DFT results

Formula  Space group  System  Functional  Remark  Result
perovskite-type BaZrO₃ in which tantalum replaces 1 of the zirconium atoms and nitrogen replaces 1 of the oxygen atoms in 8 formula units  -  lowest-energy configuration found, zero stress, space group P4, pseudocubic axes a ≤ b ≤ c, single-domain response at 0 K and constant strain  LDA  not checked against measurements  dielectric constant along b between fields of ±1 MV/cm 54.3; P(1 MV/cm) − P(0) along b 4.72 μC/cm2; b-axis energy storage density (ESD) at 1 MV/cm 2.34 J/cm³
monoclinic HfO₂  -  C_O-Ti_Hf associate, -2 charge state, on the oxygen site with 4 hafnium neighbors between 2.14 and 2.25 Å  r²SCAN  -  atoms-in-molecules (AIM) charge of one oxygen atom 2.8 Å from the defect's center -1.35 e; atoms-in-molecules (AIM) charge of one hafnium atom 3.0 Å from the defect's center 2.55 e; average net Bader charge of 2 oxygen atoms at a distance of 3.2 Å from the defect centre -1.29 e; average net Bader charge of 2 oxygen atoms at a distance of 3.4 Å from the defect centre -1.29 e; atoms-in-molecules (AIM) charge of one oxygen atom 3.5 Å from the defect's center -1.35 e; atoms-in-molecules (AIM) charge of one oxygen atom 3.7 Å from the defect's center -1.36 e
m-Hf₀.₅Zr₀.₅O₂ (111) slab in vacuum (P21/c, 6 cation layers)  -  Hf and Zr in alternate planes, bare, doped with 1 La for Hf and 1 interstitial H per 49 Å² cell, dopants in the middle layers  PBEsol on r²SCAN+rVV10 geometries  not checked against measurements  E_sol vs. La₂O₃ (hexagonal, consumed), H₂O (consumed) and HfO₂ (monoclinic, released) 0.741 eV per La; magnitude of the change in the vacuum-level step ΔE_vac due to doping 0.06 eV
amorphous gallium zinc oxide with an atomic Ga:Zn ratio of 1:1  -  Ga atom (with a share of the trapped electrons; neighbours O at 1.87, 1.92 and 1.93 Å; nearest metal Ga at 2.64 Å; 1.58 Å from the defect) at an O vacancy (charge 0; the missing O was bonded to 3 Ga; nearest metals Ga at 1.6 Å, Ga at 1.7 Å, Ga at 2.4 Å, Zn at 3.0 Å and Zn at 3.4 Å)  HSE06 ΔSCF on r²SCAN geometries  not checked against measurements; a learned potential made the glass  Ga 2p BE shift vs. mean Ga BE of the defect-free film -0.22 eV
GeS₂ with an amorphous structure  -  reaction S-S + HCl → S-Cl + H-S of one molecule with one S-S bond, search over bonds of this kind, lowest result  PBE0-D3(BJ) on r²SCAN+rVV10 geometries  barely checked against measurements; a learned potential made the glass; probably about 0.2 eV too low, to judge by coupled cluster on molecules; the molecule may have easier ways to react; a higher saddle may lie on the way  saddle-point energy (isolated molecule + pristine glass taken as zero) 1.23 eV
amorphous indium gallium oxide with an atomic In:Ga ratio of 3:1  -  O atom (bonded to 2 In and 1 Ga; 3.26 Å from the defect) at an O vacancy holding one H (charge +1; as H on metal; the missing O was bonded to 2 In and 2 Ga; nearest metals Ga at 1.9 Å, In at 2.3 Å, Ga at 2.4 Å, In at 2.5 Å and Ga at 3.4 Å)  r²SCAN  such values missed their lab check; a learned potential made the glass; the structure isn't a minimum in HSE06; includes a lasting rearrangement of the glass  ¹⁷O NMR quadrupolar coupling parameter C_Q 6.41 MHz; asymmetry parameter of the nuclear quadrupole interaction 0.51
fluorinated wurtzite ZnO(0001) with 5.6 bridging F per nm²  -  etch step *ZnF2 + HF(g) → *ZnF2-F + H (on 1 O), where F is shared with Zn and Zn (HF splitting its H-F bond), 1.08 nm² supercell  r²SCAN+rVV10  the polar slab has an unscreened field  highest occupied level of the slab relative to the vacuum level before reaction -6.81 eV; energy of the lowest unoccupied state of the initial slab, referenced to vacuum -5.22 eV; E_HOMO of the reacted slab (E_vac = 0, any gas product removed) -6.92 eV; vacuum-referenced energy of the slab's lowest unoccupied state after reaction and desorption of any volatile product -5.30 eV
rutile-phase GeO₂ (space group P42/mnm) with 1.04% of the O atoms replaced by H (7.5×10²⁰ cm⁻³)  -  periodic neutral impurities, r2SCAN lattice of the undoped host  r²SCAN  not checked against measurements  average linear lattice strain if the cell were allowed to relax 0.199 %; Δc/c upon cell relaxation 0.168 %; relative linear expansion perpendicular to c expected on cell optimization 0.214 %; doping-induced linear strain coefficient β (ε = βN) 2.66 Å^3; theoretical bandgap shift caused solely by the dopants' lattice strain -0.079 eV
amorphous indium gallium zinc oxide with an atomic ratio of In:Ga:Zn = 2:1:3  -  O atom (bonded to 1 In and 3 Zn; 2.16 Å from the defect) at an O vacancy (charge +2; the missing O was bonded to 3 In and 1 Zn; nearest metals In at 2.2 Å, Zn at 2.4 Å, In at 2.4 Å, In at 2.5 Å and Zn at 2.8 Å)  r²SCAN  such values missed their lab check; a learned potential made the glass  ¹⁷O NMR quadrupolar coupling parameter C_Q 2.12 MHz; asymmetry parameter of the nuclear quadrupole interaction 0.41
clean Ru(0001)  -  band of the rock of CH3 bonded to C (the 3rd highest in wavenumber of 4 such; 2 modes per cell) at the reacting site after the step ZnEt2 → ZnEt* + Et*, 1.0 nm² supercell  r²SCAN+rVV10  the product may have lower forms  participation of the named motion in the band 67 %
Hf(NH₃)Cl₄* → HfCl₄* + NH₃* on Hf/N-terminated HfN(100)  -  -  r²SCAN+rVV10//rev-vdW-DF2  this method puts whole depositions too far uphill  ΔrE for separately adsorbed species 0.12 eV
4H-SiC  P63mc  S on C's site next to interstitial C, on the hexagonal site of C, net spin 1 μB at charge +1 and 0 μB at charge 0, in a metastable form at charge 0  DD-r²SCAN  such values missed their lab check  relaxation energy in charge state +1, from the equilibrium geometry of charge state 0 0.62 eV; Huang–Rhys factor for lattice relaxation after the charge-state change 0 → +1, evaluated in charge state +1 15; effective phonon energy at charge +1, +1/0 configuration coordinate 36 meV; relaxation energy in charge state 0, from the equilibrium geometry of charge state +1 0.53 eV; Huang–Rhys factor for lattice relaxation after the charge-state change +1 → 0, evaluated in charge state 0 10; effective phonon energy at charge 0, +1/0 configuration coordinate 46 meV